face-centered cubic gold by LDA → density of states within about 0.2 eV of the Fermi level 0.286 states/eV per atom, mean Fermi velocity 13.30 10⁵ m/s
monoclinic WO3 (space group P21/c) by PBE → calculated band gap 1.21 eV; vs measured: band gap 2.8 eV (monoclinic)